{"compound": "intermetallic Hf2AgIn3", "space_group": "P4/mmm", "method": "r²SCAN", "reflectance dip wavelength [nm]": 490, "reflectivity at the dip [%]": 51}
{"compound": "Ca2PtZn3Ge4", "space_group": "P-4m2", "method": "r²SCAN", "reflectance dip wavelength [nm]": 490, "reflectivity at the dip [%]": 48}